DFT results

Formula  Symmetry  Case  Functional  Result
TaCuAl2  I4/mmm  -  WC  near-Fermi-level density of states (DOS, window half-width ≈ 0.2 eV) 1.115 states/eV per atom; average Fermi velocity 2.715 10⁵ m/s
Si5C4Ge  Cm  +6.75% shear strain between [100] and [010]  PBE  near-Fermi-level density of states (DOS, window half-width ≈ 0.2 eV) 0.107 states/eV per atom; strain energy 14.58 meV per atom; shear stress τ 5.747 GPa
Li2AgSn  F-43m  at 20 GPa  PBEsol  near-Fermi-level density of states (DOS, window half-width ≈ 0.2 eV) 0.210 states/eV per atom; average Fermi velocity 11.53 10⁵ m/s; ħω_p (directional average) 7.398 eV; direction-averaged ρλ 10.58 10⁻¹⁶ Ω m²
hexagonal MoP  -  -  vdW-DF-cx  near-Fermi-level density of states (DOS, window half-width ≈ 0.2 eV) 0.386 states/eV per atom; average Fermi velocity 6.279 10⁵ m/s